DFT results

crystal & space group & case & method & result \\
\hline
tetragonal Si$_3$C & P$\bar{4}$m2, #115 & +1.2% biaxial strain in the (001) plane & LAK & density of states N(E) averaged over approximately E$_F$ ± 0.4 eV 0.077 states/eV per atom \\
orthorhombic TiMo & Cmmm, #65 & - & MACE-MPA-0 (machine-learned potential) & heat of formation -0.10 eV/atom \\